{"formula": "(2×2) reconstruction of clean InP(111)A", "case": "reaction AsH2C(CH3)3(g) → AsHC(CH3)3* + H* (dissociative adsorption; AsHC(CH3)3 goes to the In atom and H to the P atom) at two bonded surface atoms (bare In and bare P), 1.80 nm² slab cell", "xc": "r2SCAN+rVV10", "QTAIM (Bader) charge of the reacting In atom at the transition state [e]": 0.86, "QTAIM (Bader) charge of the reacting P atom at the transition state [e]": -0.73, "QTAIM (Bader) charge of the reacting As atom at the transition state [e]": 0.30, "QTAIM (Bader) charge of the reacting H atom at the transition state [e]": 0.01}
{"formula": "bare bixbyite In2O3(111)", "case": "etch step SOCl2(g) → Cl (on 2 In) + SOCl (on 1 In and 1 O), with the surface's In-O parted (SOCl2 breaking its S-Cl bond), 1.78 nm² cell", "xc": "r2SCAN+rVV10", "remark": "charges from the smooth valence density", "net atomic charge of the reacting In in the TS from Bader analysis [e]": 1.90, "net atomic charge of the reacting O in the TS from Bader analysis [e]": -1.15, "net atomic charge of the reacting S in the TS from Bader analysis [e]": 1.75, "net atomic charge of the reacting Cl in the TS from Bader analysis [e]": -0.47}